1. Zr3SiO8 in Cmmm: AM05 calculated largest gap near EF 2.460 eV, calculated energy gap between occupied and unoccupied states 2.460 eV
2. InGaS3 (11-20) in R3c, 6.4 Å thick film: r²SCAN surface energy per unit area 0.37 J/m^2
3. BaSrTi2O6 in I4mm: PBEsol+U (remark: doubtful: it includes the strain energy of another functional's geometry) E_mix (ref. BaTiO3 and SrTiO3, both P4mm) 7.532 meV atom⁻¹
4. ordered Cd0.25Mg0.75O in Amm2: GW (G0W0@PBE) calculated band gap Eg 3.33 eV
5. galena (lead monosulfide) in Fm-3m, (001) surface, 12.1 Å thick film: r2SCAN+rVV10 surface energy per unit area 0.32 J/m^2
6. Mg3STe2 (11-20) in P3m1, 4.4 Å thick film: PBEsol mean NN distance 2.548 angstrom, film thickness measured between the outermost atomic centers 3.060 angstrom, shortest interatomic distance 2.348 angstrom
7. RhIr3O8 in Cmmm, O-site P (P_O) (site 2 of 3), substituted fraction x = 1/16: MACE-MPA-0 (machine-learned potential) substitution energy 2.10 eV
8. NbW3Se8 in Pmm2, Se-site P (P_Se) (site 1 of 4), 12.5% P-doped: rev-vdW-DF2 mean density of states in a window of roughly ±0.4 eV centred on EF 0.492 states/eV per atom
9. HgZnS2 in P3m1, (11-20) surface, 5.9 Å film: LDA IP 5.97 eV
10. zirconium(IV) oxide (100) in P4_2/nmc, 7.2 Å thick film: PBE mean NN distance 2.022 angstrom, film thickness measured between the outermost atomic centers 5.701 angstrom, shortest interatomic distance 2.006 angstrom
11. MgO, (110) film, about 12 Å thick, with Zn for the outermost Mg: PBEsol electron affinity 4.48 eV
12. aluminium nitride (10-10), 10.8 Å thick film: PBE+D3 IP 5.65 eV; vs experimental value: AlN (P63mc): ionisation energy = 9.5 eV (air-exposed epitaxial film, unchanged after sputter and anneal, synchrotron ARUPS)